DFT results

Q: What does PET-OMAD-S (machine-learned potential) give for BaGe2As2 (space group P42mc) (+4.5% shear strain between [001] and [100])?
A: The strain energy per atom is 4.607 meV/atom and the stress in shear is 1.257 GPa.

Task: estimate the SevenNet-l3i5 (machine-learned potential) result for Cu₂SnTe₃ (space group Imm2) (ε_biax = +1.5% in the (010) plane, all other strains zero).
Answer: strain energy per atom 4.070 meV/atom and direction-averaged in-plane stress σ_ip (positive for tension) 1.435 GPa

Task: estimate the vdW-DF-cx result for COTe (space group R3m) (+1% uniaxial strain along [11-20]).
Answer: strain energy per atom -0.030 meV/atom and σ_uniaxial (tensile > 0) 0.072 GPa

Q: What does PET-OMAD-S (machine-learned potential) give for Pd4In3 (space group R-3) (+2.25% uniaxial strain along [1-100], other dimensions held)?
A: The strain energy per atom is 4.424 meV/atom and the σ_uniaxial (tensile > 0) is 3.565 GPa.

Q: What does DFT (PBEsol) give for ScIn3S6 (space group R-3) (-1% biaxial strain in the (10-10) plane)?
A: The strain energy per atom is 1.610 meV/atom and the direction-averaged in-plane stress σ_ip (positive for tension) is -1.140 GPa.

Task: estimate the EAM (force field) result for AgCu (space group P4/mmm) (ε_[100] = -2%, uniaxial).
Answer: strain energy per atom 4.020 meV/atom and σ_uniaxial (tensile > 0) -4.574 GPa

Q: What does MACE-MPA-0+D3(BJ) (machine-learned potential) give for arsenic trisulfide (As₂S₃) (space group P1̄) (ε_biax = +2% in the (001) plane, all other strains zero)?
A: The strain energy per atom is 3.263 meV/atom and the direction-averaged in-plane stress σ_ip (positive for tension) is 1.005 GPa.

Q: What does MACE-MPA-0 (machine-learned potential) give for Ni3AuSn2 (space group P63/mmc) (+1.5% biaxial strain in the (0001) plane, other dimensions held)?
A: The strain energy per atom is 6.241 meV/atom and the direction-averaged in-plane stress σ_ip (positive for tension) is 3.763 GPa.

Q: What does PET-OMat-S (machine-learned potential) give for BeHg₄Te₅ (space group I4̄) (+2.4% biaxial strain parallel to (001))?
A: The strain energy per atom is 4.722 meV/atom and the direction-averaged in-plane stress σ_ip (positive for tension) is 0.934 GPa.

Q: What does rev-vdW-DF2 give for manganese ditelluride (MnTe₂) (space group Cmce) (ε_biax = +1.6% in the (001) plane, all other strains zero)?
A: The strain energy per atom is 2.469 meV/atom and the direction-averaged in-plane stress σ_ip (positive for tension) is 1.018 GPa.

Task: estimate the DFT (PBEsol) result for La2InO2 (space group I4/mmm) (+0.8% biaxial strain in the (001) plane).
Answer: strain energy per atom 0.744 meV/atom and direction-averaged in-plane stress σ_ip (positive for tension) 0.678 GPa

Q: What does PET-OMat-S (machine-learned potential) give for Ca₂Ti₂As₂OCl₂ (space group I4/mmm) (-1.5% biaxial strain parallel to (001))?
A: The strain energy per atom is 5.417 meV/atom and the direction-averaged in-plane stress σ_ip (positive for tension) is -3.028 GPa.

Q: What does SevenNet-l3i5 (machine-learned potential) give for LaCoGe (space group P4/nmm) (ε_biax = -2.25% in the (001) plane, all other strains zero)?
A: The strain energy per atom is 10.28 meV/atom and the direction-averaged in-plane stress σ_ip (positive for tension) is -3.675 GPa.

Task: estimate the Stillinger-Weber (force field) result for Cd₆S₂SeTe₃ (space group P3m1) (ε_[0001] = +1%, uniaxial).
Answer: strain energy per atom 0.698 meV/atom and σ_uniaxial (tensile > 0) 0.757 GPa

Task: estimate the SevenNet-0 (machine-learned potential) result for Mn₁₃Fe₃ (space group Amm2) (+2.4% biaxial strain parallel to (100)).
Answer: strain energy per atom 4.579 meV/atom and direction-averaged in-plane stress σ_ip (positive for tension) 2.722 GPa

Task: estimate the rigid-ion Morse (force field) result for barium metasilicate (BaSiO₃) (space group R3̄m) (+1.5% biaxial strain parallel to (0001)).
Answer: strain energy per atom 5.294 meV/atom and direction-averaged in-plane stress σ_ip (positive for tension) 4.431 GPa

Task: estimate the PET-OMat-S+D3(BJ) (machine-learned potential) result for Ca₃YNP₂ (space group Immm) (ε_[001] = -0.75%, uniaxial).
Answer: strain energy per atom 0.552 meV/atom and σ_uniaxial (tensile > 0) -1.076 GPa

Task: estimate the PET-MAD-S 1.6 (machine-learned potential) result for Ba₂BiTaO₆ (space group C2/m) (+2% axial strain along [100] at fixed cross-section).
Answer: strain energy per atom 4.122 meV/atom and σ_uniaxial (tensile > 0) 4.102 GPa

Task: estimate the SevenNet-0 (machine-learned potential) result for Ca₂Cu₃PdGe₂P₂ (space group C2) (+2.4% biaxial strain parallel to (001)).
Answer: strain energy per atom 4.493 meV/atom and direction-averaged in-plane stress σ_ip (positive for tension) 1.784 GPa

Task: estimate the CHGNet 0.3.0 (machine-learned potential) result for HgMg₄S₅ (space group I4̄) (ε_[110] = +4.5%, uniaxial).
Answer: strain energy per atom 2.840 meV/atom and σ_uniaxial (tensile > 0) 0.906 GPa

Task: estimate the PET-OMat-S (machine-learned potential) result for Cu₄Ni₂SiGeO₁₀ (space group Cm) (ε_[001] = +1.5%, uniaxial).
Answer: strain energy per atom 1.520 meV/atom and σ_uniaxial (tensile > 0) 2.706 GPa

Task: estimate the DFT (PBEsol) result for epsilon carbide (Fe₃C) (-1.5% biaxial strain parallel to (0001)).
Answer: strain energy per atom 4.851 meV/atom and direction-averaged in-plane stress σ_ip (positive for tension) -5.587 GPa

Task: estimate the PET-OMAD-S (machine-learned potential) result for TaMoRu₂Ni₂Si₆ (space group Cm) (ε_[001] = +2%, uniaxial).
Answer: strain energy per atom 1.977 meV/atom and σ_uniaxial (tensile > 0) 2.193 GPa

Q: What does MACE-MPA-0 (machine-learned potential) give for a sheet of BiSb3SeTe5 (+1% uniaxial strain in its plane, at right angles to a shortest lattice vector)?
A: The strain energy per atom is 0.397 meV/atom and the 2D uniaxial stress σ (positive in tension) is 0.404 N/m.